Q: What does DFT-PBEsol give for the (100) surface of Co2B [I4/mcm] (4.9 Å film)?
A: The net magnetic moment μ is 0.68 μB/atom.

Task: estimate the DFT-r2SCAN result for a neutral H interstitial (H_{i}) in MoTa8 [No. 139] (27 atoms per supercell).
Answer: largest displacement of a host atom 0.071 Å

Task: estimate the DFT-r2SCAN result for PdCoY4 [No. 15].
Answer: lattice constant a 8.800 Å, cell parameter along the b axis 13.29 Å, lattice parameter c 6.202 Å, crystallographic density D_x 5.737 g/cm3, mean nearest-neighbour (NN) spacing 2.818 Å and lattice parameter β (conventional cell) 123.8 °

Q: What does DFT-PBEsol give for ordered Ga0.2Al0.8N [No. 82]?
A: The bulk elastic modulus is 198 GPa.

Task: estimate the r²SCAN+SOC result for Cd replacing Mg (CdMg) in Au2MgCaBa [No. 119] (1 in every 5 substituted) (remark: doubtful: it includes the strain energy of another functional's geometry).
Answer: ΔE_sub -0.14 eV

Q: What does DFT-PBEsol give for Nb4WGe3 [I4/mcm]?
A: The density of electronic states g(E) within roughly 0.4 eV on either side of the Fermi level is 0.550 states/eV per atom, the shear modulus (VRH average) is 111.5 GPa, the Young's modulus E in the Hill approximation is 283.9 GPa, the elastic tensor component C11 is 391.6 GPa, the elastic tensor component C12 is 141.1 GPa and the elastic tensor component C13 is 112.3 GPa.

Q: What does DFT-HSE06 give for a neutral Cl vacancy defect (VCl) in ReRb2Cl6 [No. 225] (36 atoms per supercell) (remark: not the ground state; doubtful)?
A: The calculated largest eigenvalue gap in the neighborhood of the Fermi level is 1.797 eV, the calculated energy gap between occupied and unoccupied states is 1.797 eV, the cell spin magnetic moment is 5 Bohr magnetons and the highest spin moment of any atom is 3.321 Bohr magnetons.

Q: What does DFT-PBEsol give for Al4Ni [No. 139] (remark: doubtful)?
A: The density of electronic states g(E) within roughly 0.4 eV on either side of the Fermi level is 0.389 states/eV per atom.

Q: What does DFT-HSE06 give for TiZrSi [No. 129]?
A: The density of electronic states g(E) within roughly 0.2 eV on either side of the Fermi level is 0.552 states/eV per atom.

Task: estimate the DFT-PBEsol result for MoTiC (11-20) [No. 160] (slab thickness = 7.5 Å).
Answer: workfunction 3.42 eV

Q: What does DFT-PBEsol give for a neutral Hf vacancy defect (VHf) in Rh2HfLa [No. 123] (32 atoms per supercell)?
A: The density of electronic states g(E) within roughly 0.4 eV on either side of the Fermi level is 0.737 states/eV per atom.

Task: estimate the rSCAN result for Cs2GeCl5I [I4mm].
Answer: calculated bandgap energy 1.41 eV

Q: What does PBEsol+DMFT give for the (100) surface of Pt2Ni5 [C2/m] (11.9 Å film)?
A: The largest local d moment surviving at long times in the paramagnet is 0.727 Bohr magnetons, the largest instantaneous d-shell magnetic moment is 1.064 Bohr magnetons and the effective mass enhancement is 2.404.

Task: estimate the DFT-r2SCAN result for the (10-10) surface of BaPdAg2In4 [R-3m] (4.0 Å film).
Answer: specific surface energy 0.76 J/m2

Q: What does DFT-HSE06 give for the (100) surface of HfTi2N [Cmmm] (4.6 Å film) (remark: doubtful: it includes the strain energy of another functional's geometry)?
A: The specific surface energy is 2.08 J/m2.

Task: estimate the rVV10 result for Sn3S4Te2 [No. 12].
Answer: bulk elastic modulus 26 GPa

Task: estimate the rVV10 result for a 2D sheet of ordered MoS1.5Se0.5 [No. 26] (2 ML) (remark: doubtful).
Answer: VBM depth below vacuum 5.87 eV

Q: What does DFT-PBEsol give for CoMn3 (0001) [No. 194] (slab thickness = 5.8 Å) (remark: doubtful)?
A: The net magnetic moment μ is 0.34 μB/atom.

Q: What does DFT-PBEsol give for the (100) surface of ScRu2Ga2 [P4/mbm] (3.5 Å film)?
A: The workfunction is 4.29 eV.

Task: estimate the LDA+U result for Fe replacing Nb (FeNb) in fergusonite NbLuO4 (1 in every 4 substituted).
Answer: cell spin magnetic moment 3.001 Bohr magnetons and highest spin moment of any atom 2.617 Bohr magnetons

Q: What does DFT-HSE06 give for Al9Ga6As2P10Sb3 [No. 5] (pair in the close arrangement)?
A: The calculated largest eigenvalue gap in the neighborhood of the Fermi level is 1.474 eV and the calculated energy gap between occupied and unoccupied states is 1.474 eV.

Task: estimate the DFT-PBEsol result for the (10-11) surface of Hf4C3 [R-3m] (11.3 Å film).
Answer: workfunction 4.38 eV

Q: What does DFT-r2SCAN give for Ag4Au5Pt (101) [No. 123] (slab thickness = 11.3 Å)?
A: The mean nearest-neighbour (NN) spacing is 2.813 Å, the distance between the top and bottom atomic planes of the slab is 10.64 Å and the shortest interatomic contact is 2.754 Å.

Task: estimate the DFT-PBEsol result for a neutral Nb vacancy (site 2 of 3) in ZrNb3C3 [R3m] (28-atom cell).
Answer: density of electronic states g(E) within roughly 0.4 eV on either side of the Fermi level 0.504 states/eV per atom